Relaxed structures from a DFT study of Na on Cd's site at the perfect screw dislocation in CdTe (F-43m)

They can include metastable forms and reference structures, such as a clean host or a free molecule. Learned potentials proposed many of the starting structures, and made any amorphous part.

The defect in the dipole's cell (Cd287NaTe288, charge -1), relaxed in r2SCAN:
576
Lattice="24.4714 -22.6404 2.3182 23.7863 22.6404 -2.3204 0 0 18.5481" pbc="T T T"
Cd 33.033 11.841 -0.92
Cd 30.33 8.085 -0.826
Cd 16.936 11.738 -0.834
Te 16.935 14.57 -0.776
Te 27.666 7.103 -0.667
Te 22.302 10.818 -0.66
Te 30.344 10.923 -0.747
Cd 22.299 7.979 -0.646
Cd 24.973 11.786 -0.63
Te 24.963 14.624 -0.485
Cd 19.598 15.522 -0.537
Cd 27.631 15.593 -0.535
Te 19.544 18.345 -0.231
Te 27.576 18.425 -0.249
Cd 22.199 19.322 -0.171
Te 2.281 -0.467 0.219
Cd 45.146 0.424 0.317
Cd 4.936 0.512 0.277
Cd 30.592 -3.211 0.366
Te 42.491 -0.559 0.445
Cd 14.462 -3.312 0.487
Te 10.3 -0.443 0.507
Te 4.898 3.338 0.546
Te 36.083 -4.169 0.608
Cd 7.563 4.292 0.75
Cd 37.115 0.364 0.826
Cd 39.739 4.186 0.775
Te 7.565 7.125 0.805
Cd 36.06 -6.988 0.932
Te 37.085 3.229 1.016
Te 39.739 7.033 0.966
Cd 10.25 8.029 1.083
Cd 12.917 11.81 1.144
Cd 34.375 8.031 1.228
Te 12.944 3.245 1.295
Cd 11.919 -6.97 1.4
Cd 12.922 0.408 1.403
Te 15.606 7.021 1.351
Te 34.369 10.88 1.375
Cd 15.628 4.181 1.54
Cd 31.682 4.341 1.548
Te 31.676 7.176 1.476
Te 18.283 10.795 1.495
Te 9.246 -7.954 1.596
Cd 18.284 7.958 1.555
Cd 28.996 11.831 1.596
Te 11.936 -4.132 1.722
Te 34.552 -0.423 1.666
Te 20.989 3.252 1.744
Te 23.653 7.057 1.676
Cd 26.327 8.022 1.66
Te 26.325 10.864 1.681
Cd 20.954 11.748 1.656
Cd 38.582 -3.28 1.849
Te 29.024 3.323 1.764
Cd 23.663 4.219 1.814
Te 20.946 14.583 1.778
Te 28.991 14.67 1.765
Cd 23.61 15.553 1.845
Te 18.351 -0.565 1.865
Cd 6.454 -3.238 1.969
Cd 21.013 0.419 1.998
Te 26.382 -0.472 2.094
Cd 29.062 0.483 2.116
Te 23.554 18.381 2.129
Cd 26.214 19.359 2.095
Te 23.894 -4.262 2.505
Cd 18.532 -3.35 2.53
Cd 26.562 -3.278 2.553
Te 46.526 -0.507 2.603
Te 6.284 -0.446 2.577
Cd 0.924 0.472 2.558
Te 31.948 -4.16 2.726
Cd 34.58 -3.1 2.724
Cd 23.998 -18.414 2.83
Cd 23.957 -7.087 2.788
Te 15.876 -4.3 2.813
Cd 41.075 0.356 2.816
Cd 8.929 0.533 2.83
Te 21.333 -19.383 2.895
Te 21.289 -8.058 2.858
Te 29.347 -7.97 2.869
Te 23.997 -15.578 2.961
Cd 26.667 -14.609 2.972
Te 26.675 -11.773 2.95
Cd 21.299 -10.892 2.98
Cd 29.347 -10.803 3.033
Cd 32.025 -6.995 3.016
Cd 18.626 -14.679 3.083
Te 18.627 -11.84 3.146
Cd 15.925 -7.122 3.108
Te 38.443 -0.647 3.104
Te 41.084 3.209 3.064
Te 8.919 3.356 3.079
Te 34.712 -11.774 3.254
Te 37.392 -7.999 3.292
Cd 35.674 4.234 3.345
Cd 38.404 8.013 3.308
Te 11.59 7.057 3.427
Cd 13.256 -10.817 3.499
Te 35.735 7.086 3.514
Te 14.256 10.832 3.492
Cd 11.594 4.216 3.579
Cd 14.268 7.994 3.645
Te 13.255 -7.974 3.676
Cd 33.033 11.84 3.72
Te 33.03 3.426 3.799
Cd 30.348 8.066 3.831
Cd 16.936 11.738 3.803
Cd 40.054 -7.118 3.852
Cd 7.884 -7.03 3.943
Te 14.309 -0.66 3.851
Te 16.959 3.206 3.885
Te 19.628 7.015 3.887
Te 30.349 10.911 3.9
Te 16.932 14.57 3.862
Cd 19.631 4.175 4.044
Te 27.676 7.1 3.973
Cd 22.301 7.978 3.988
Te 22.303 10.818 3.976
Cd 24.973 11.786 4.005
Te 40.011 -4.304 4.145
Cd 16.955 0.358 4.137
Na 33.131 0.487 4.128
Te 25.015 3.295 4.14
Cd 27.695 4.255 4.084
Cd 19.596 15.519 4.099
Cd 27.631 15.593 4.102
Te 7.82 -4.189 4.249
Cd 10.466 -3.183 4.171
Te 24.964 14.623 4.151
Te 22.377 -0.512 4.345
Cd 42.656 -3.348 4.422
Te 30.342 -0.456 4.441
Cd 25.046 0.462 4.398
Te 19.545 18.342 4.406
Te 27.577 18.424 4.387
Cd 22.199 19.322 4.466
Cd 22.542 -3.321 4.804
Te 19.881 -4.299 4.864
Te 27.902 -4.247 4.892
Te 2.282 -0.468 4.856
Cd 4.937 0.51 4.914
Cd 30.553 -3.199 5.008
Cd 45.155 0.424 4.952
Te 25.356 -19.339 5.137
Te 25.297 -8.031 5.118
Cd 14.462 -3.311 5.126
Te 42.503 -0.561 5.076
Te 10.3 -0.442 5.144
Cd 19.961 -18.466 5.233
Cd 28.02 -18.37 5.187
Cd 19.944 -7.123 5.174
Cd 27.968 -7.065 5.169
Te 36.056 -4.145 5.23
Te 4.899 3.336 5.184
Te 28.018 -15.536 5.294
Cd 22.637 -14.664 5.286
Te 22.642 -11.827 5.298
Cd 25.312 -10.862 5.263
Te 19.968 -15.625 5.389
Cd 30.69 -14.576 5.43
Te 30.697 -11.741 5.366
Te 17.276 -8.063 5.419
Te 33.378 -7.958 5.358
Cd 39.722 4.161 5.407
Cd 7.563 4.291 5.387
Te 7.565 7.124 5.443
Cd 17.282 -10.898 5.476
Cd 33.378 -10.793 5.547
Cd 36.052 -6.961 5.557
Cd 36.963 0.391 5.608
Te 37.04 3.235 5.632
Te 39.727 7.012 5.602
Cd 10.25 8.03 5.72
Te 14.602 -11.785 5.79
Cd 12.914 11.82 5.779
Te 12.944 3.245 5.932
Cd 34.372 8.023 5.853
Cd 11.919 -6.969 6.039
Cd 12.922 0.409 6.041
Te 15.606 7.02 5.987
Te 34.368 10.873 6.015
Cd 31.711 4.298 6.12
Te 31.683 7.146 6.145
Te 18.283 10.794 6.132
Te 9.247 -7.955 6.236
Cd 15.628 4.18 6.176
Cd 18.284 7.958 6.191
Cd 28.996 11.83 6.232
Te 23.652 7.058 6.312
Cd 26.327 8.023 6.291
Te 26.325 10.865 6.317
Cd 20.954 11.748 6.292
Te 11.936 -4.132 6.36
Te 20.989 3.252 6.381
Te 29.033 3.338 6.41
Cd 23.662 4.218 6.445
Te 20.947 14.582 6.413
Te 28.99 14.669 6.403
Cd 38.556 -3.314 6.455
Te 18.35 -0.566 6.503
Cd 23.611 15.552 6.48
Cd 6.455 -3.238 6.606
Te 34.448 -0.58 6.585
Cd 21.013 0.419 6.635
Cd 29.013 0.495 6.686
Cd 26.215 19.359 6.731
Te 26.353 -0.477 6.761
Te 23.555 18.38 6.765
Te 23.885 -4.268 7.144
Cd 18.531 -3.351 7.168
Cd 26.553 -3.287 7.176
Te 46.527 -0.508 7.242
Te 6.285 -0.447 7.215
Cd 0.926 0.471 7.196
Te 31.97 -4.199 7.343
Cd 23.952 -7.093 7.425
Cd 41.103 0.36 7.441
Te 21.332 -19.384 7.532
Cd 23.997 -18.416 7.467
Te 21.285 -8.065 7.497
Te 29.332 -7.987 7.506
Te 15.875 -4.301 7.452
Cd 34.661 -3.233 7.51
Cd 8.93 0.533 7.467
Te 23.994 -15.581 7.599
Cd 26.663 -14.615 7.611
Te 26.668 -11.781 7.588
Cd 21.293 -10.899 7.619
Cd 32.008 -7.018 7.647
Cd 18.614 -14.691 7.722
Cd 29.341 -10.817 7.672
Cd 15.923 -7.124 7.747
Te 38.475 -0.66 7.729
Te 41.082 3.21 7.697
Te 8.919 3.356 7.717
Te 18.622 -11.85 7.784
Te 34.711 -11.772 7.891
Te 37.384 -7.986 7.924
Cd 38.382 7.986 7.941
Cd 35.697 4.196 7.989
Cd 13.253 -10.82 8.137
Te 11.589 7.058 8.064
Te 14.254 10.834 8.126
Cd 11.594 4.217 8.216
Te 35.708 7.049 8.15
Te 13.254 -7.977 8.315
Cd 14.267 7.996 8.28
Cd 16.934 11.738 8.438
Cd 33.032 11.837 8.356
Cd 40.049 -7.116 8.489
Te 14.307 -0.661 8.488
Te 16.958 3.205 8.522
Te 33.022 3.346 8.47
Te 19.626 7.015 8.523
Cd 30.34 8.072 8.47
Te 30.347 10.912 8.54
Te 16.933 14.571 8.495
Cd 7.883 -7.031 8.581
Te 27.668 7.11 8.614
Cd 22.299 7.98 8.622
Te 22.301 10.819 8.612
Cd 24.972 11.786 8.641
Cd 19.629 4.175 8.68
Cd 27.683 4.269 8.709
Cd 19.598 15.519 8.734
Cd 27.63 15.593 8.739
Te 40.004 -4.297 8.768
Cd 10.465 -3.184 8.808
Cd 16.953 0.357 8.774
Cd 33.061 0.517 8.771
Te 25.009 3.301 8.779
Te 24.962 14.623 8.789
Te 7.819 -4.189 8.887
Te 22.364 -0.515 8.991
Te 30.396 -0.442 9.029
Te 19.544 18.344 9.038
Te 27.575 18.424 9.025
Cd 42.655 -3.346 9.053
Cd 25.023 0.471 9.055
Cd 22.2 19.322 9.101
Cd 22.539 -3.325 9.443
Te 19.879 -4.305 9.503
Te 27.922 -4.218 9.521
Te 2.284 -0.469 9.493
Cd 30.597 -3.231 9.604
Cd 45.156 0.424 9.59
Cd 4.939 0.51 9.551
Te 42.502 -0.561 9.717
Te 25.356 -19.34 9.774
Cd 28.02 -18.372 9.825
Te 25.307 -8.019 9.755
Cd 19.939 -7.129 9.812
Cd 27.978 -7.044 9.802
Cd 14.46 -3.312 9.763
Te 10.299 -0.443 9.781
Te 4.9 3.336 9.822
Cd 19.961 -18.464 9.867
Te 28.017 -15.538 9.932
Cd 22.636 -14.66 9.923
Te 22.645 -11.822 9.936
Cd 25.316 -10.852 9.9
Te 36.081 -4.175 9.937
Te 19.967 -15.623 10.027
Te 30.694 -11.745 10.006
Te 33.372 -7.967 9.995
Cd 39.735 4.172 10.044
Cd 7.564 4.291 10.025
Cd 30.689 -14.58 10.069
Cd 17.271 -10.911 10.112
Te 17.272 -8.074 10.056
Te 7.566 7.124 10.082
Cd 33.376 -10.802 10.188
Cd 36.052 -7.002 10.213
Cd 37.045 0.387 10.151
Te 39.725 7.019 10.238
Te 37.057 3.233 10.276
Te 14.591 -11.808 10.425
Cd 10.251 8.028 10.359
Cd 12.918 11.809 10.422
Cd 34.373 8.017 10.494
Te 12.943 3.244 10.569
Te 15.605 7.02 10.622
Cd 11.918 -6.972 10.677
Cd 12.92 0.408 10.677
Te 34.365 10.864 10.651
Cd 15.627 4.18 10.812
Cd 31.688 4.281 10.801
Te 31.686 7.123 10.77
Cd 18.282 7.96 10.827
Te 18.282 10.797 10.767
Te 9.246 -7.958 10.874
Cd 26.317 8.028 10.933
Cd 20.953 11.749 10.928
Cd 28.992 11.831 10.871
Te 11.934 -4.134 10.998
Te 20.985 3.253 11.019
Te 29.017 3.337 11.041
Te 23.645 7.062 10.95
Te 26.321 10.868 10.956
Te 28.988 14.67 11.04
Cd 38.611 -3.313 11.107
Te 18.345 -0.569 11.142
Te 34.433 -0.447 11.109
Cd 23.655 4.225 11.083
Te 20.945 14.584 11.051
Cd 23.609 15.554 11.117
Cd 6.453 -3.239 11.244
Cd 21.005 0.42 11.28
Cd 29.062 0.507 11.325
Te 26.397 -0.469 11.382
Te 23.552 18.382 11.402
Cd 26.212 19.362 11.367
Te 23.896 -4.261 11.78
Cd 18.529 -3.354 11.806
Cd 26.564 -3.282 11.814
Cd 0.93 0.474 11.832
Te 46.532 -0.507 11.877
Te 6.284 -0.448 11.853
Te 31.945 -4.186 11.985
Cd 23.997 -18.414 12.103
Te 21.289 -8.06 12.134
Te 29.337 -7.973 12.141
Cd 23.957 -7.088 12.063
Te 15.873 -4.306 12.088
Cd 34.589 -3.17 12.089
Cd 41.087 0.361 12.076
Cd 8.929 0.531 12.105
Te 21.332 -19.383 12.166
Te 23.994 -15.578 12.236
Cd 26.664 -14.61 12.247
Te 26.67 -11.774 12.225
Cd 21.294 -10.895 12.255
Cd 29.342 -10.806 12.308
Cd 32.018 -7.02 12.287
Te 41.084 3.21 12.335
Cd 18.614 -14.686 12.358
Te 18.622 -11.847 12.42
Cd 15.922 -7.128 12.383
Te 38.449 -0.658 12.35
Te 8.919 3.355 12.355
Te 34.713 -11.774 12.531
Te 37.39 -7.996 12.576
Cd 35.713 4.203 12.634
Cd 38.387 7.99 12.582
Te 11.591 7.056 12.703
Cd 13.252 -10.828 12.772
Te 35.712 7.053 12.791
Te 14.26 10.828 12.765
Cd 11.594 4.214 12.854
Cd 14.27 7.991 12.919
Te 13.252 -7.984 12.95
Cd 33.031 11.832 12.993
Cd 40.057 -7.127 13.127
Te 14.304 -0.664 13.124
Te 33.033 3.361 13.122
Cd 30.342 8.059 13.098
Cd 16.938 11.738 13.078
Te 16.935 14.57 13.139
Cd 7.882 -7.032 13.218
Te 16.955 3.204 13.159
Te 19.623 7.016 13.16
Te 27.667 7.106 13.248
Te 30.347 10.902 13.171
Cd 19.625 4.177 13.317
Cd 22.293 7.983 13.262
Te 22.299 10.821 13.25
Cd 24.969 11.789 13.28
Te 40.019 -4.308 13.418
Cd 10.464 -3.185 13.446
Cd 16.948 0.356 13.412
Cd 33.052 0.537 13.394
Te 25.005 3.299 13.412
Cd 27.676 4.267 13.358
Te 24.962 14.626 13.425
Cd 19.599 15.52 13.374
Cd 27.628 15.598 13.374
Te 7.818 -4.191 13.525
Te 22.383 -0.511 13.621
Cd 42.668 -3.348 13.694
Te 30.402 -0.438 13.67
Cd 25.049 0.468 13.679
Te 19.544 18.344 13.683
Te 27.574 18.428 13.661
Cd 22.199 19.324 13.741
Te 19.884 -4.3 14.139
Cd 22.545 -3.32 14.079
Te 2.282 -0.466 14.132
Te 27.923 -4.213 14.163
Cd 45.159 0.427 14.222
Cd 4.937 0.512 14.189
Cd 30.593 -3.227 14.27
Te 42.506 -0.559 14.34
Te 25.357 -19.337 14.409
Te 25.311 -8.015 14.393
Cd 19.941 -7.125 14.449
Cd 27.982 -7.041 14.443
Cd 14.46 -3.315 14.399
Te 10.298 -0.445 14.42
Cd 19.965 -18.463 14.504
Cd 28.022 -18.367 14.46
Cd 25.317 -10.849 14.537
Te 36.069 -4.137 14.535
Te 4.899 3.338 14.458
Te 28.019 -15.533 14.567
Cd 22.636 -14.658 14.559
Te 22.646 -11.819 14.572
Te 30.697 -11.736 14.641
Te 33.378 -7.955 14.636
Te 19.966 -15.622 14.663
Cd 30.69 -14.572 14.705
Te 17.274 -8.071 14.693
Cd 39.747 4.178 14.685
Cd 7.563 4.293 14.661
Te 7.566 7.126 14.717
Cd 17.273 -10.908 14.75
Cd 33.379 -10.793 14.825
Cd 36.052 -6.967 14.845
Cd 37.039 0.412 14.793
Te 37.067 3.249 14.922
Te 39.729 7.024 14.878
Cd 10.251 8.031 14.995
Te 14.593 -11.806 15.063
Cd 34.375 8.017 15.14
Cd 12.919 11.812 15.054
Te 12.943 3.243 15.206
Cd 11.917 -6.975 15.311
Cd 12.92 0.406 15.315
Te 15.606 7.018 15.262
Te 34.367 10.865 15.288
Te 31.685 7.13 15.404
Te 18.283 10.795 15.407
Te 9.245 -7.962 15.509
Cd 15.627 4.178 15.451
Cd 31.689 4.289 15.461
Cd 18.283 7.958 15.467
Cd 28.99 11.837 15.498
Te 11.934 -4.137 15.634
Te 23.645 7.061 15.585
Cd 26.317 8.026 15.569
Te 26.321 10.867 15.591
Cd 20.954 11.749 15.569
Cd 38.602 -3.325 15.743
Te 34.434 -0.445 15.689
Te 20.983 3.253 15.653
Te 29.018 3.34 15.68
Cd 23.654 4.224 15.719
Te 20.947 14.583 15.69
Te 28.988 14.674 15.673
Te 18.348 -0.567 15.775
Cd 23.611 15.553 15.756
Cd 6.453 -3.237 15.88
Cd 21.01 0.419 15.907
Te 26.403 -0.467 16.017
Cd 29.069 0.512 15.983
Te 23.555 18.382 16.04
Cd 26.214 19.361 16.006
Te 23.897 -4.259 16.417
Cd 18.531 -3.352 16.441
Cd 26.564 -3.278 16.459
Te 46.523 -0.506 16.517
Te 6.284 -0.446 16.49
Cd 0.922 0.473 16.47
Te 31.959 -4.171 16.631
Cd 24 -18.411 16.739
Cd 23.959 -7.085 16.701
Te 15.875 -4.303 16.724
Cd 34.614 -3.165 16.734
Cd 41.117 0.371 16.707
Cd 8.929 0.533 16.742
Te 21.335 -19.381 16.802
Te 21.291 -8.057 16.771
Te 29.342 -7.967 16.781
Te 23.997 -15.575 16.87
Cd 26.666 -14.607 16.883
Te 26.673 -11.77 16.861
Cd 21.297 -10.892 16.893
Cd 29.345 -10.801 16.945
Cd 32.022 -7.007 16.928
Te 38.486 -0.656 16.947
Cd 18.619 -14.683 16.996
Cd 15.922 -7.126 17.019
Te 41.093 3.218 16.975
Te 8.919 3.356 16.991
Te 18.625 -11.843 17.058
Te 34.713 -11.771 17.167
Te 37.391 -7.994 17.198
Cd 38.386 7.994 17.223
Cd 35.717 4.197 17.299
Te 11.591 7.056 17.338
Cd 13.253 -10.826 17.409
Te 35.715 7.053 17.433
Te 14.258 10.83 17.4
Cd 11.594 4.215 17.49
Te 13.252 -7.982 17.587
Cd 14.269 7.993 17.555
Cd 40.052 -7.115 17.767
Te 14.308 -0.661 17.761
Te 16.958 3.205 17.797
Te 33.033 3.365 17.762
Te 19.627 7.015 17.799
Cd 7.883 -7.03 17.853
Cd 16.954 0.357 18.048
Cd 33.07 0.531 18.019
Te 25.003 3.299 18.046
Cd 19.629 4.174 17.956
Cd 27.678 4.26 18.007
Te 40.004 -4.298 18.069
Cd 10.465 -3.183 18.081
Te 7.819 -4.189 18.16
Cd 42.654 -3.344 18.333
Te 22.374 -0.513 18.253
Te 30.409 -0.423 18.32
Cd 25.038 0.467 18.309
Cd 22.543 -3.321 18.717
Te 19.882 -4.3 18.775
Te 27.925 -4.21 18.803
Te 25.355 -19.338 19.047
Te 25.314 -8.013 19.029
Cd 19.972 -18.459 19.142
Cd 28.02 -18.368 19.097
Cd 19.941 -7.125 19.085
Cd 27.986 -7.036 19.084
Te 28.019 -15.534 19.203
Cd 22.643 -14.655 19.196
Te 22.651 -11.817 19.208
Cd 25.321 -10.847 19.175
Te 19.974 -15.618 19.299
Cd 30.69 -14.573 19.341
Te 30.697 -11.738 19.276
Te 17.274 -8.069 19.329
Te 33.378 -7.955 19.273
Cd 17.275 -10.905 19.387
Cd 33.377 -10.792 19.461
Te 14.594 -11.801 19.7
